Within rev-vdW-DF2, CHCCHCCCH adsorbed on Ru(10-11) (remark: this method missed its lab check) is found to have a formation energy (against CH4(g) and H2(g)) of 5.19 eV. gaseous Ir(SiH3)(CO)2 (name: dicarbonyl(silyl)iridium) was studied in ωB97M-V//ωB97X-D3(BJ), where its C 2p share of the extra electron's orbital in the relaxed anion equals 33 %, its Ir 5d share of the extra electron's orbital in the relaxed anion equals 16 %, its O 2p share of the extra electron's orbital in the relaxed anion equals 14 %, its Si 3p share of the extra electron's orbital in the relaxed anion equals 14 %, its Ir 6s share of the extra electron's orbital in the relaxed anion equals 8 % and its Si 3s share of the extra electron's orbital in the relaxed anion equals 5 %. Within PBEsol on rescaled r2SCAN geometries, a H interstitial (H_i) in TaN (tantalum nitride) [P-6m2] (in equilibrium with H2 at 1 bar, compound phases excluded) (remark: not checked against measurements) is found to have a log10 of the solubility in H atoms per host atom (100 °C) of -16.7, a log10 of the solubility in H atoms per host atom (400 °C) of -11.0 and a log10 of the solubility in H atoms per host atom (800 °C) of -8.4. Within LAK with a full core hole on r2SCAN geometries, an O atom (neighbours Zn at 2.00 Å (which has 4 O), Zn at 2.02 Å (4 O), Zn at 2.09 Å (4 O), In at 2.20 Å (6 O); 3.44 Å from the defect) at an O vacancy (charge 0; the missing O was bonded to 1 In and 3 Zn; nearest metals In at 1.7 Å, Zn at 1.7 Å, Zn at 1.7 Å, Zn at 2.6 Å and Zn at 3.3 Å) in amorphous In-Zn oxide (In:Zn = 1:1) (1 eV broadening, energy scale calibrated to ZnO's measured peak) (remark: not checked against measurements; a learned potential made the glass) is found to have a peak cross-section of the O K-edge absorption (1st of 3 peaks) of 0.98 Mb, a peak cross-section of the O K-edge absorption (2nd of 3 peaks) of 0.78 Mb and a peak cross-section of the O K-edge absorption (3rd of 3 peaks) of 0.70 Mb. An O atom (bonded to S, and to Al of the surface) of intact adsorbed SO2 on bare NiAl(110) (coverage 1.08 per nm²) was studied in r2SCAN ΔSCF on r2SCAN+rVV10 geometries (remark: not checked against measurements), where its core-level O 1s binding-energy shift (relative to O bonded to S in gaseous SO2, after adding the adsorbate-free surface's work function) equals -4.15 eV, its initial-state part of the O 1s shift (relative to O bonded to S in gaseous SO2, after adding the adsorbate-free surface's work function) equals -0.68 eV and its final-state (screening) part of the O 1s shift (relative to O bonded to S in gaseous SO2, after adding the adsorbate-free surface's work function) equals -3.47 eV. Within LAK on r2SCAN geometries, an O atom (bonded to 1 Ga and 3 Zn; 3.29 Å from the defect) at an O vacancy holding two H (charge +2; as one H on metal and a hydroxyl; the missing O was bonded to 3 In; nearest metals In at 2.1 Å, In at 2.5 Å, Zn at 2.8 Å, In at 2.9 Å and Zn at 3.4 Å) in a-In–Ga–Zn–O with cation ratio In:Ga:Zn = 4:2:3 (remark: such values missed their lab check; a learned potential made the glass) is found to have a quadrupole coupling C_Q of ¹⁷O of -3.55 MHz. Within DD-PBE0 on HSE06 geometries, In on Hf's site in monoclinic HfO2 [P21/c] (charge 0, spin 1/2, about C1 symmetry, nucleus: In with 7 O at 2.09 to 2.49 Å, part of the defect, 2.49 Å from the atom with the most spin) (remark: a lower, rearranged state exists) is found to have a quadrupole coupling eQVzz/h of ¹¹⁵In of 166 MHz and a net spin on the atom (in its Voronoi cell) of 0.001 electrons. Within HSE06-D3//r2SCAN+rVV10, AlCl3 on amorphous Al2O3 bearing 7.2 nm⁻² F (non-dissociative adsorption, θ = 0.90 nm⁻²) (remark: not checked against measurements; one small patch, and a learned potential made the glass; counts from the monomer, though the vapour can be largely dimers; the surface is metastable, as it has a lower form; a bond of the surface opens) is found to have an adsorption energy (negative if bound) of -2.04 eV. the formation of cyclo[C(CH2CH3)(Si)CHCHCHCH]* and H* from cyclo[C(CH2CH3)(SiH)CHCHCHCH]* on the Si termination of IrSi(011) (lattice constants b < a < c) was studied in harmonic transition-state theory on RPBE//rev-vdW-DF2, where its log10 of the forward rate constant in s⁻¹ (200 °C) equals 12.6, its log10 of the forward rate constant in s⁻¹ (300 °C) equals 12.7, its log10 of the forward rate constant in s⁻¹ (400 °C) equals 12.8 and its log10 of the backward rate constant in s⁻¹ (300 °C, per site at unit coverages) equals 12.1. the gas-phase abstraction Ir(acac)(CO)2 + NH2 → Ir(CH3C(O)CHC(CH2)O)(CO)2 + NH3 (acac: acetylacetonate) was studied in ωB97X-D3(BJ), where its activation entropy at 298 K and 1 bar (from separated reactants, doublet path) equals -133.5 J/(mol K) and its zero-point contribution to the activation enthalpy (from separated reactants, doublet path) equals -1.9 kJ/mol. Within B2GP-PLYP-D3(BJ)//ωB97X-D3(BJ), the gas-phase dissociative electron attachment e⁻ + PH2(OMe) → PH2 + OCH3⁻ (remark: not checked against measurements) is found to have a thermochemical threshold energy at 0 K of 1.83 eV. interstitial O in amorphous Ga2O3 (at a site where it rests at charge 0 as a peroxide ion, with O bonded to Ga at 2.14 Å, Ga at 2.16 Å, and O bonded to Ga at 1.84 Å) was studied in DFT (r2SCAN) (remark: a learned potential made the glass; not checked against measurements, and a related check on crystals missed; one site in one model), where its transition level above valence band (0/-2) equals 0.99 eV. LaIrP [I41md] (r²SCAN geometry) was studied in r2SCAN + spin-orbit coupling + Boltzmann transport with a constant mean free path (remark: the same calculation in r2SCAN missed its lab check), where its apparent carrier density from the size of the mean Hall coefficient at 295 K equals 2.85 ×10²² cm⁻³ and its Hall mobility at 295 K per nm of mean free path equals 1.06 cm²/(V s). Within scalar-relativistic r2SCAN, a free pair of neutral oxygen and selenium atoms (lowest state found, repulsive part of V(R), classical collision of moving O with stationary Se, lab-frame projectile energy) (remark: not checked against measurements) is found to have a nuclear stopping cross section (at 120 eV) of 83.9 eV Å², a nuclear stopping cross section (at 361 eV) of 152 eV Å², a nuclear stopping cross section (at 1203 eV) of 236 eV Å² and a nuclear stopping cross section (at 3608 eV) of 316 eV Å². Within DFT (PBEsol), N atoms dispersed at random in the lattice interstices of CoSi (cobalt monosilicide) [P213] (6.2 defects per 100 lattice sites) is found to have a density of 6.58 g/cm³ and a volume change from the perfect crystal with as many sites (uncertain by 0.5 points or more) of 6.1 %. An O vacancy (charge +1; the missing O was bonded to 1 Ga and 2 Zn; nearest metals Ga at 1.6 Å, Zn at 2.0 Å, Zn at 2.4 Å, Ga at 2.7 Å and Ga at 2.7 Å) in InGaZnO4 (amorphous, quench rate = 270 K/ps) was studied in HSE06 on r2SCAN geometries (remark: not checked against measurements; a learned potential made the glass; this form is never the stable one in HSE06), where its standard deviation of the whole ESR pattern from In, Ga and H hyperfine splittings equals 80.2 mT, its standard deviation of the whole ESR pattern from In, Ga and H hyperfine splittings (without the nucleus that adds most) equals 9.6 mT and its participation ratio of the spin (as a share of a cell of about 170 atoms) equals 0.033. Within r2SCAN on r2SCAN+rVV10 geometries, a C atom (in C6H16NSi; bonded to H, N and 2 C; one of 2 alike) of reacted SiH3(NiPr2) (split into C6H16NSi (on O) and H (on Mo)) on Mo(110)-(2×1) with 0.5 ML of O in threefold hollow sites (adsorbate coverage of 0.89 per nm²) (remark: other products may be lower; the hole is probably overscreened in this small cell) is found to have a Bader charge of C (with the core hole, counting its charge) of -0.71 e and an adsorbate's gain of Bader electrons with the core hole (which overstates the charge transfer) of 0.23. Zn-site-doped ZnO (P63mc, [Nb]/([Nb]+[Zn]) = 6.25%, N_Nb = 2.6×10²¹ cm⁻³) (non-SOC calculation, ordered array of neutral impurities, host at its undoped r2SCAN lattice constants) was studied in DFT (r2SCAN) (remark: the same calculation in HSE06 missed its lab check), where its optical effective mass of the electrons equals 0.607 m_e and its unscreened plasma energy equals 2.45 eV. HfCl4 adsorbed on a full inhibitor layer of butylphosphonic acid (bound by BuPO3H2 + OH* → PC4H10O3* + H2O; 3.4 per nm²), less one molecule per cell, on amorphous MoO3 with an OH density of 4.1 nm⁻², as a model of native Mo oxide (supercell area 1.46 nm², p_gas = 10 Pa) was studied in transition-state theory on HSE06-D3(BJ)//r2SCAN+rVV10 (remark: not checked against measurements; one patch of a glass that a learned potential made; the reference layer relaxed to a lower form; with estimated vibrations), where its log10 of the equilibrium fractional coverage by the intact molecule, ignoring reactions (250 °C) equals -1.8. Within PBEsol + transition-state theory with r2SCAN vibrations, interstitial Co in CoSi2 [Fm-3m] (remark: the same calculation in r2SCAN missed its lab check on diffusion in compounds; the vibrations may not be converged with the k-points) is found to have a log10 of the defect's own diffusion coefficient in cm²/s at 300 °C of -24.1. Within HSE06-D3//r2SCAN+rVV10, InMe3 adsorbed on 4H-SiC(0001), with one OH on each top Si atom (coverage 1.02 per nm², intact) (remark: not checked against measurements; an idealized termination) is found to have an adsorption energy (negative if bound) of -0.70 eV. body-centered tetragonal indium ((001) single crystal, in-plane transport perpendicular to [100], fully diffuse surface scattering (p = 0)) was studied in r2SCAN + a Boltzmann size-effect model (remark: not checked against measurements), where its square-wire resistivity at 295 K (5 nm wide) equals 25.5 μΩ cm, its square-wire resistivity at 295 K (10 nm wide) equals 17.3 μΩ cm and its square-wire resistivity at 295 K (20 nm wide) equals 13.4 μΩ cm. a slab of hexagonal wurtzite AlN(0001) in contact on both sides with the N-terminated surface of short-circuited MoN(0001) electrodes (8-cation-plane slab, MoN in the NiAs structure epitaxially strained to the slab, atomically abrupt contacts, no domain walls) was studied in TASK on r2SCAN+rVV10 geometries (remark: the same calculation in r2SCAN+rVV10 missed its lab check; an electrode reconstructed; includes any change in the interface's bonding), where its change in the electron barrier on polarization switching (pointing away from the electrode minus toward it) equals -0.91 eV. Within ωB97M-V//ωB97X-D3(BJ), the gas-phase dissociation SiF(OMe)⁺ → SiF⁺ + OCH3 (remark: not checked against measurements) is found to have a dissociation energy at 0 K of 2.60 eV. Within r2SCAN+rVV10, centrosymmetric orthorhombic (Pbcn) HfO2 with Al dopants on 6.25% of the metal sites and dopant-compensating vacancies on 1.56% of the O sites (on a (001) polar-phase template at 0% epitaxial strain, in its own energetically favored orientation, one Hf30Al2O63 quasirandom configuration) is found to have a volume per cation site of 36.17 Å³ and a mean in-plane stress (positive if tensile) of 5.4 GPa. Si(100)-(2×1), with one H on each dimer atom, after replacing 0.8 H per nm² by I (1.18 nm² cell) was studied in r2SCAN+rVV10, where its mean Bader charge (added I bonded to 1 Si) equals -0.56 e and its mean I-Si bond length (added I bonded to 1 Si) equals 2.480 Å. gaseous TaOF3 (name: trifluorooxotantalum) was studied in ωB97M-V without VV10//ωB97X-D3(BJ), where its dipole moment equals 1.75 D. A surface Ru atom (bonded to 6 Al and 4 Ru, and to O and Mo of the adsorbate; level with the adsorbate-free surface's top heavy atom) beside intact adsorbed MoO2Cl2 on clean RuAl(110) (adsorbate coverage of 1.00 per nm²) was studied in r2SCAN+rVV10 (remark: partly dissociated, with a bond stretched by over 18%; at best metastable, as a reacted form is lower), where its shortest bond length Ru-Al equals 2.58 Å, its longest bond length Ru-Al equals 2.67 Å, its shortest bond length Ru-Ru equals 2.89 Å, its longest bond length Ru-Ru equals 2.98 Å, its bond length Ru-O (to the adsorbate) equals 2.10 Å and its bond length Ru-Mo (to the adsorbate) equals 2.50 Å. Within r2SCAN+rVV10, S substituting for Si at the coincidence interface of B20 CoSi(001) with two sheets of graphene (substituting on the most compressed Si site, one solute atom per 0.77 nm², matched at 4:15 surface cells, rotated by 15°, graphene strained by 0.8% and -3%) (remark: not checked against measurements; an idealized interface, with no sites tried inside the graphene; may not be fully relaxed; the host has moments that may be an artifact; the interface was relaxed in a higher electronic state) is found to have a segregation energy from a substitutional site in bulk CoSi (negative if bound) of -0.27 eV. Ti3AuH3 [Pm-3n] was studied in DFT (r2SCAN), where its lattice constant a equals 5.269 Å. Within a mean-field microkinetic model on r2SCAN+rVV10//rev-vdW-DF2 (worse than guessing on published processes), thermal ALD of CoAl on Al/Co-terminated CoAl(110) from CoCp2, then AlH(CH3)2 (doses: 10 Pa for 2 s then 100 Pa for 10 s, with 5 s purges) (remark: this model missed its lab check; the model has no sink for the precursor's carbon, so any that stays limits growth; the slab's lower magnetic state isn't used; the cycles deposit an excess of the co-reactant's metal, with solid C favoured) is found to have a net Al growth per cycle (300 °C) of 74 atoms/nm² and a net Co growth per cycle (300 °C) of 0.00 atoms/nm². An O atom (bonded to 4 In; 3.81 Å from the defect) at interstitial H (charge -1; as H on metal; nearest metals Zn at 1.6 Å, Zn at 1.9 Å, In at 2.9 Å, Zn at 3.0 Å and Zn at 3.0 Å) in amorphous indium zinc oxide with an atomic In:Zn ratio of 1:3 was studied in HSE06 on r2SCAN geometries (remark: such values missed their lab check; a learned potential made the glass; usually not the lowest form at this charge), where its quadrupole coupling C_Q of ¹⁷O equals -1.95 MHz.